Computed values

tetragonal lanthanum manganese zinc germanide La2Mn3ZnGe4 (space group #132) by r2SCAN meta-GGA → largest atomic magnetic moment 3.73 μ_B, saturation magnetization 0.00 T, absolute value of the spin polarization at E_F 0.00 %, energetic preference for ferromagnetism over the lowest-lying alternative ordering -58 meV per magnetic atom
tetragonal strontium scandium tin oxide Sr2Sc2Sn2O (space group #139) by r2SCAN+rVV10 → theoretical density 4.93 g/cm³, formation energy with respect to competing phases -43 meV atom⁻¹, cohesion energy 4.73 eV atom⁻¹, Fermi-level density of states 0.05 per eV per atom
triclinic sodium nickel oxide Na2Ni3O5 (space group #2) by r2SCAN+U → volume per atom 10 Å³ per atom
orthorhombic gallium aluminum oxide GaAlO2 (space group #46) by HSE06 hybrid DFT → calculated E_g^dir 2.35 eV
orthorhombic cesium praseodymium mercury selenide CsPrHgSe3 (space group #63) by r2SCAN+rVV10 → hydrogenic acceptor binding energy 115.0 meV, effective acceptor Bohr radius a_A 5.3 Å, hydrogenic donor binding energy 29.9 meV, donor Bohr radius 19.6 Å, static relative permittivity ε_r screening a point charge 12.5
orthorhombic barium lanthanum copper sulfide BaLaCuS3 (space group #62) by r2SCAN meta-GGA → formation energy from the elements -2.0 eV atom⁻¹
orthorhombic calcium hafnium titanium oxide Ca4HfTiO8 (space group #58) by HSE06 hybrid DFT → calculated E_g^dir 4.67 eV, bandgap calculated with spin–orbit coupling (SOC) 4.66 eV, theoretical density 4.84 g/cm³, formation energy with respect to competing phases 44 meV atom⁻¹
Mn3Fe (space group P4/mmm) by r2SCAN meta-GGA → theoretical density 7.00 g/cm³, formation energy with respect to competing phases 49 meV atom⁻¹, cohesion energy 3.54 eV atom⁻¹, Fermi-level density of states 0.44 per eV per atom